{"formula": "In2Sb2PAs3", "sg": "Pmm2", "case": "in the unit cell of In2Al2PAs3", "xc": "PBEsol", "calculated VBM–CBM gap [eV]": 0.00}
{"formula": "PbSnBr4", "sg": "P4/nmm", "xc": "rVV10", "volume per atom [Å3/atom]": 31.2}